Simulation summary

Na-Ga-Sn compound NaGaSn (P63/mmc) by PBEsol -> formation energy per atom -0.1 eV per atom
MgAl2Te4 (I-4) by PBEsol+D3(BJ) -> computed min. direct gap 2.118 eV
CsCuS (cesium copper sulfide) (Cmcm), -1.2% uniaxial strain parallel to [010] by PBEsol (remark: without LO-TO splitting) -> highest phonon wavenumber at q = 0 (without LO–TO splitting) 433 1/cm
NaLaRuH6 (sodium lanthanum ruthenium hydride) (F-43m), applied [001]–[110] shear of +2.25% by r²SCAN -> ΔE vs. the undeformed cell 0.583 meV per atom, shear stress τ 0.769 GPa
Co-V compound CoV (Pm-3m) by PBEsol -> V/N 12 Å³/atom
Hg1 S1 Te4 Zn4 (R3m), +1% uniaxial strain parallel to [1-100] by r²SCAN -> avg. transverse strain ε_T -0.294 %
beta-selenious anhydride, +1.6% (001) biaxial strain, out-of-plane dimension fixed by HSE06+D3(BJ) -> computed energy gap 5.1 eV
YScAl2N4 (yttrium scandium aluminum nitride) (P4mm) by HSE06 -> lowest zone-center optical phonon frequency (negative if imaginary) -228.6 1/cm